Simulation summary

h-BN (P63/mmc), interstitial Ta / HSE06 / spectral width of the emission at room temperature (h⁺ capture, initial q = 0) 0.56 eV
CaTa2O6 (Pm-3), (100) surface, ending in half a plane of CaO2 over 2 O, from the bulk band edges / HSE06 / ionisation energy 7.84 eV
VTeS (C2/m) / r²SCAN+rVV10 / energy of exfoliation 21.8 meV/Å² / E_exfol/atom 77 meV atom⁻¹ / single-layer electronic density of states at the Fermi energy 0.40 per eV per atom / monolayer work function 5.26 eV / single-layer total magnetization 1.42 μB per formula unit
Sc0.9Y0.1VO4 (I41/a), random solid solution / HSE06 / conduction band edge near k = (0.55, 0.38, 0) relative to the VBM 4.07 eV / conduction band edge near k = (0.01, 0.27, 1) relative to the VBM 4.25 eV